{"formula": "CaSn2O5", "sg": "C2/c", "xc": "AK13", "electron effective mass [m_e]": 0.43}
{"formula": "C6H11NO2", "sg": "Pna21", "xc": "HSE06+D3", "electron effective mass [m_e]": 1.67}
{"formula": "PbZrO3", "sg": "Amm2", "case": "+3% shear strain between [100] and [010]", "xc": "mBJ", "electron effective mass [m_e]": 0.42}
{"formula": "Mg2BeCd2HgS6", "sg": "Pm", "xc": "DFT-LDA", "electron effective mass [m_e]": 0.18}
{"formula": "LaYSi2O7", "sg": "C2/c", "case": "C2 order with 33% unlike pairs", "xc": "WC", "electron effective mass [m_e]": 0.59}
{"formula": "CsAuHgS2", "sg": "Cmme", "xc": "DFT (PBEsol)", "electron effective mass [m_e]": 0.39}
{"formula": "Cs2NiTeO6", "sg": "P-3m1", "xc": "r2SCAN-L", "electron effective mass [m_e]": 5.16}
{"formula": "HfZrSeO5", "sg": "Pm", "xc": "MVS", "remark": "doubtful: the differences between the cells may be largely numerical noise or rounding", "electron effective mass [m_e]": 0.59}
{"formula": "CsAlSe2O8", "sg": "P-3m1", "case": "at 8 GPa", "xc": "DFT (PBEsol)", "electron effective mass [m_e]": 0.50}
{"formula": "AgAlSiTe2Se2", "sg": "P1", "xc": "DFT (PBEsol)", "electron effective mass [m_e]": 0.61}
{"formula": "PF3", "sg": "Ama2", "case": "-1.5% biaxial strain in the (100) plane", "xc": "rev-vdW-DF2", "electron effective mass [m_e]": 2.10}
{"formula": "Pb2GeI6", "sg": "R-3m", "xc": "rVV10", "electron effective mass [m_e]": 0.37}